Crystal  Space group  Case  Method  Result  experiment
AlCoRh  P3m1  -  SevenNet-0 (machine-learned potential)  single-crystal elastic constant C44 51.60 GPa; Poisson's ratio (Hill) 0.366; polycrystalline P-wave velocity 5.450 km/s; transverse acoustic velocity v_T in polycrystalline form 2.506 km/s; elastic-constant Debye temperature T_D 353.0 K  -
elemental sodium  Im-3m  -  PBEsol  single-crystal elastic constant C44 6.26 GPa; Poisson's ratio (Hill) 0.342  C44 4.3 GPa (single crystal, 298 K), Poisson's ratio 0.34 (bcc, 298 K, annealed)
HgY  Pm-3m  fixed CaHg cell  PBE  single-crystal elastic constant C44 28.53 GPa; Poisson's ratio (Hill) 0.292; polycrystalline P-wave velocity 3.044 km/s; transverse acoustic velocity v_T in polycrystalline form 1.649 km/s; elastic-constant Debye temperature T_D 181.5 K  -
Co3Pd2  I4/mmm  -  EAM (force field)  single-crystal elastic constant C44 94.49 GPa  -